First-principles data

Crystal & Symmetry & System & Theory & Remark & Result \\
\hline
La2Zn3Ge & Pmm2 & - & SOGGA11 & - & density of states within about 0.2 eV of the Fermi level 0.950 states/eV per atom \\
VZn3 & P63/mmc & - & DFT (PBEsol) & - & density of states within about 0.2 eV of the Fermi level 0.577 states/eV per atom; spin polarisation near the Fermi level 25.58 %; shear modulus (Hill average) 59.58 GPa; Young's modulus (Hill average) 154.6 GPa; largest spin moment on one atom 0.719 μB; energy relative to the Pm-3m structure 85.97 meV/atom \\
La2Al2O2Se3S & Pmc21 & - & r2SCAN meta-GGA & - & formation energy -2.43 eV/atom \\
omega-phase Ti & - & +2.4% uniaxial strain along [1-100], other dimensions held & SG4 & doubtful: the average over energy may be far from the value at the Fermi level itself, and can even change the other way & density of states within about 0.2 eV of the Fermi level 0.990 states/eV per atom \\
LiSe & Immm & - & mBEEF & - & calculated band gap 0.00 eV \\
HfMoP & P-62m & - & HSE06 hybrid DFT & - & density of states within about 0.2 eV of the Fermi level 0.273 states/eV per atom \\
Ag3SbSe3 & R3c & - & HSE06 hybrid DFT & - & electron effective mass 0.37 m_e \\
Nb2MoO8 & P1 & +1.6% biaxial strain in the (001) plane & DFT (PBEsol) & - & volume 14.2 Å³/atom \\